First-principles data

When CaMo2O6 (C2/m, No. 12) is calculated with PET-OMat-S (machine-learned potential) (remark: doubtful: it relaxed to a cell whose proportions differ from the given one's by over 8%), the Debye temperature ΘD from the average sound velocity is 377.6 K.

We ran PBEsol on IrF4 (Fdd2, No. 43) and found that its formation enthalpy is -1.36 eV atom⁻¹.

When the Ag_Pt defect (next to 12 Pt) in MgPt7 (Fm-3m, No. 225) (1 of 28 replaced) is calculated with OFR2, the electronic DOS in a window of about ±0.4 eV centered on the Fermi energy is 1.005 states/eV per atom.

When RbCl3 (P-1) is calculated with PBEsol (remark: without LO-TO splitting), the highest Γ-point phonon frequency is 314 cm^-1.